Calculated properties

DFT (r2SCAN) predicts that a Ga atom (bonded to 4 O; 3.63 Å from the defect) at interstitial H (charge +1; as a hydroxyl; nearest metals Ga at 2.5 Å, Ga at 2.5 Å, In at 2.7 Å, In at 2.7 Å and In at 3.0 Å) in non-crystalline InGaZnO$_{4}$ formed by cooling at 3 kelvin per picosecond (remark: not checked against measurements; a learned potential made the glass; without the cell's charged background, about 0.2 eV higher per unit of positive charge; with the core hole its sign may differ) has a Ga 1s binding energy shift in the initial-state approximation, relative to the Ga mean in the pristine film of 0.19 eV and a Ga 1s binding energy shift in the initial-state approximation, relative to the same atom without the defect of 0.03 eV. r2SCAN-D4//ωB97X-D3(BJ) predicts that the gas-phase dissociative electron attachment e⁻ + WF5(NEtMe) → WF4(NEtMe)⁻ + F (remark: not checked against measurements) has a thermodynamic threshold (T = 0 K) of 3.73 eV. ωB97M-V/SMD//B3LYP-D4 predicts that Ge–Si oxidation by H$_{2}$O$_{2}$(aq) in SiGe modeled as the Ge(SiH$_{3}$)(OH)$_{2}$-SiH$_{3}$ cluster (2 further explicit waters, etchant at 1 mol/L, multistep oxidation) (remark: this method missed its lab check) has a ΔE$_{el}$(separated reactants → product complex) of -501.5 kJ mol⁻¹. r2SCAN+rVV10 predicts that antipolar orthorhombic Hf$_{0.5}$Zr$_{0.5}$O$_{2}$ (space group Pbca) in which yttrium and gadolinium substitute for 6.25% and 6.25% of the cations, respectively, and 3.12% of the oxygen sites are left empty to compensate (stress-free, one quasi-random Hf14Zr14Y2Gd2O62 cell) (remark: not checked against measurements) has a min(a$_{pc}$, b$_{pc}$, c$_{pc}$) of 5.068 Å, a length of the middle pseudocubic axis of 5.130 Å and a longest pseudocubic axis of 5.260 Å. optB88-vdW//rev-vdW-DF2 predicts that Mo(HCl)(NH$_{2}$)(ads) on β-Mo$_{2}$N(001) (Mo/N-term.) (remark: the same calculation in rev-vdW-DF2 missed its lab check; some starts fell apart, so it may be short-lived) has a formation energy relative to Mo(s), HCl(g), NH$_{3}$(g) and H$_{2}$(g) of -0.05 eV. rev-vdW-DF2 predicts that the reaction HI* → H* + I* on Al/Ni-terminated NiAl(110) (remark: not checked against measurements) has a reaction energy E$_{rxn}$, non-interacting separate adsorbates of -1.55 eV. one-shot HSE06 on r2SCAN+rVV10 orbitals and geometries gives a freestanding (001)-oriented monoclinic Hf$_{0.5}$Zr$_{0.5}$O$_{2}$ (P21/c) thin film with a thickness of 8 cation layers (Hf and Zr in alternate planes, in-plane lattice relaxed, with areas as cut, bare) (remark: not checked against measurements; the k-mesh can miss a band edge) an ionisation potential referenced to the higher of the two faces' vacuum levels of 8.44 eV, an IP (surface with the lower vacuum level) of 8.26 eV, a higher-vacuum-level-side electron affinity of 3.15 eV, an E$_{vac}$ − E$_{CBM}$ on the side where the vacuum level is lower of 2.97 eV and a calculated E$_{gap}$ (counting any surface states) of 5.3 eV. B2GP-PLYP-D3(BJ)//ωB97X-D3(BJ) gives dissociative electron ionisation of an isolated SnF$_{2}$Cl$_{2}$ molecule into SnF$_{2}$Cl⁺, atomic chlorine and 2 outgoing electrons (remark: not checked against measurements) a thermodynamic threshold (T = 0 K) of 13.05 eV.